With TPSS, we obtain for cubic AlCNi₃ in No. 221 (on the lattice of MgCNi3) a DOS near EF (about ±0.2 eV) of 0.435 states/eV per atom and a largest atomic spin magnetic moment of 0.000 μ_B. With PBEsol, we obtain for orthorhombic MoNbN₂ in No. 44 (+3% biaxial strain in the (001) plane) a DOS near EF (about ±0.2 eV) of 0.369 states/eV per atom, an E_strain of 41.79 meV/atom and an average of the two in-plane principal stresses (tension taken as positive) of 20.93 GPa. Calculations on rhombohedral SnCrF₆ in No. 148 (on the lattice of CuSnF6) with PBEsol yield a DOS near EF (about ±0.2 eV) of 0.433 states/eV per atom and a spin polarisation near the Fermi level of 7.00 %. With LDA, we obtain for rhombohedral Zr₂Hf₃C₂N₃ in No. 160 a DOS near EF (about ±0.2 eV) of 0.240 states/eV per atom. Calculations on rhombohedral Ga₂NP in No. 160 (on the lattice of Al2NP) with optB88-vdW yield a DOS near EF (about ±0.2 eV) of 0.074 states/eV per atom. With PBEsol, we obtain for hexagonal TiHfN₂ in No. 187 (+2.25% shear strain between [11-20] and [1-100]) a DOS near EF (about ±0.2 eV) of 0.273 states/eV per atom, an E_strain of 3.125 meV/atom and a shearing stress (τ) of 4.317 GPa. With r²SCAN, we obtain for orthorhombic Ti₂VHfSi₄ in No. 25 a DOS near EF (about ±0.2 eV) of 0.473 states/eV per atom. Calculations on trigonal B₂NP in No. 164 with rev-vdW-DF2 yield a DOS near EF (about ±0.2 eV) of 0.096 states/eV per atom. With PBEsol, we obtain for orthorhombic NiPtCoFe in No. 47 (+1.6% biaxial strain in the (010) plane) a DOS near EF (about ±0.2 eV) of 0.737 states/eV per atom, an average vF of 3.588 10⁵ m/s, a spin polarisation near the Fermi level of -42.48 %, a largest atomic spin magnetic moment of 2.860 μ_B, an E_strain of 5.009 meV/atom and an average of the two in-plane principal stresses (tension taken as positive) of 4.080 GPa. With PBE, we obtain for rhombohedral WNb₃HfC₅ in No. 160 a DOS near EF (about ±0.2 eV) of 0.307 states/eV per atom. With revPBE, we obtain for rock-salt hafnium(III) nitride (+1.5% biaxial strain in the (001) plane) a DOS near EF (about ±0.2 eV) of 0.321 states/eV per atom and an average vF of 10.30 10⁵ m/s. With PBEsol, we obtain for rhombohedral NiRuSi₄ in No. 166 (at 2.5 GPa) a DOS near EF (about ±0.2 eV) of 0.344 states/eV per atom. Calculations on orthorhombic Ni₂PtCo in No. 47 with PBEsol yield a DOS near EF (about ±0.2 eV) of 1.234 states/eV per atom, an average vF of 2.575 10⁵ m/s, a spin polarisation near the Fermi level of -65.72 %, a largest atomic spin magnetic moment of 1.789 μ_B, a direction-averaged Drude plasma frequency of 5.858 eV and a direction-averaged resistivity scaling figure of merit (ρ0λ) of 6.490 10⁻¹⁶ Ω m². Calculations on orthorhombic NbTaAsP in No. 44 (+1.5% biaxial strain in the (001) plane, other dimensions held) with PBEsol (remark: doubtful: the average over energy may be far from the value at the Fermi level itself, and can even change the other way) yield a DOS near EF (about ±0.2 eV) of 0.176 states/eV per atom. Calculations on rhombohedral Si₅C₃Ge₂ in No. 160 (+1% biaxial strain in the (0001) plane) with GFN1-xTB (tight binding) yield a DOS near EF (about ±0.2 eV) of 0.170 states/eV per atom. With LDA (VWN), we obtain for orthorhombic Nb₃TaC₄ in No. 65 (on the lattice of TaNb3N4) a DOS near EF (about ±0.2 eV) of 0.333 states/eV per atom. With PBE, we obtain for rhombohedral MnLiS₂ in No. 166 (remark: not the ground state) a DOS near EF (about ±0.2 eV) of 0.443 states/eV per atom, an average vF of 3.385 10⁵ m/s, a spin polarisation near the Fermi level of 82.48 % and a largest atomic spin magnetic moment of 3.655 μ_B. With PBEsol, we obtain for hexagonal Co₇Fe in No. 187 (+1.6% biaxial strain in the (0001) plane) a DOS near EF (about ±0.2 eV) of 0.970 states/eV per atom, a spin polarisation near the Fermi level of -62.36 %, a largest atomic spin magnetic moment of 2.370 μ_B and an average of the two in-plane principal stresses (tension taken as positive) of 7.663 GPa. Calculations on ZnMgGa2Ge2 in P3m1 with AM05 yield a DOS near EF (about ±0.2 eV) of 0.337 states/eV per atom. With PBE, we obtain for tetragonal Ga₃Ta₂ in No. 83 a DOS near EF (about ±0.2 eV) of 0.496 states/eV per atom. Calculations on TaSi3C4 in Pm with AM05 yield a DOS near EF (about ±0.2 eV) of 0.219 states/eV per atom. With WC, we obtain for rhombohedral InCu₂Ir in No. 160 (at 2.5 GPa) a DOS near EF (about ±0.2 eV) of 0.493 states/eV per atom. Calculations on Zr2Ge2TeO in P4mm (at 7.5 GPa) with TPSS (remark: doubtful: the average over energy may be far from the value at the Fermi level itself, and can even change the other way) yield a DOS near EF (about ±0.2 eV) of 0.161 states/eV per atom. Calculations on GeSiCSn in P3m1 (+1.2% uniaxial strain along [0001]) with r²SCAN yield a DOS near EF (about ±0.2 eV) of 0.043 states/eV per atom. With PW91, we obtain for tetragonal PbGe in No. 119 a DOS near EF (about ±0.2 eV) of 0.546 states/eV per atom and an average vF of 11.22 10⁵ m/s. With LDA, we obtain for tetragonal NbFeSn₂O₆ in No. 123 a DOS near EF (about ±0.2 eV) of 0.339 states/eV per atom, a spin polarisation near the Fermi level of -54.91 % and a largest atomic spin magnetic moment of 2.392 μ_B. Calculations on hexagonal AgMo in No. 187 (on the lattice of CoAg) with LDA yield a DOS near EF (about ±0.2 eV) of 0.659 states/eV per atom and an average vF of 6.231 10⁵ m/s. Calculations on SrCaFeNbO6 in F-43m with AM05 (remark: not the ground state) yield a DOS near EF (about ±0.2 eV) of 0.246 states/eV per atom, a spin polarisation near the Fermi level of 7.71 % and a largest atomic spin magnetic moment of 3.793 μ_B. With GFN1-xTB (tight binding), we obtain for SnSi3C2Ge2 in Cmm2 a DOS near EF (about ±0.2 eV) of 0.266 states/eV per atom, a G_VRH of 48.07 GPa, a Young's modulus (Voigt–Reuss–Hill average) of 127.4 GPa, a Poisson's ratio (Voigt–Reuss–Hill average) of 0.325, an isotropic aggregate VP of 6.251 km/s and a vt (polycrystal) of 3.184 km/s. With PBE, we obtain for delta-SnAu a DOS near EF (about ±0.2 eV) of 0.317 states/eV per atom and an average vF of 11.41 10⁵ m/s. Calculations on rhombohedral ReSSe in No. 160 with rev-vdW-DF2 yield a DOS near EF (about ±0.2 eV) of 0.760 states/eV per atom and an average vF of 3.200 10⁵ m/s. With PBEsol, we obtain for Rh2AuAg in P2/m (on the lattice of Pt2AuAg) a DOS near EF (about ±0.2 eV) of 1.480 states/eV per atom, an average vF of 2.984 10⁵ m/s and a largest atomic spin magnetic moment of 0.009 μ_B.